{"formula": "Ni3BeSi2", "sg": "Pnma", "xc": "DFT (r2SCAN)", "magnetization M [Bohr magnetons per atom]": 0.0}
{"formula": "Ta19O20", "sg": "Cmmm, No. 65", "xc": "DFT (r2SCAN)", "calculated bandgap energy [eV]": 0.0}
{"formula": "AcYN2", "sg": "Pna21, No. 33", "xc": "r2SCANh", "calculated bandgap energy [eV]": 2.1}
{"formula": "HfBaTeSe2", "sg": "Pnma, No. 62", "xc": "r2SCAN+rVV10", "magnetization M [Bohr magnetons per atom]": 0.0}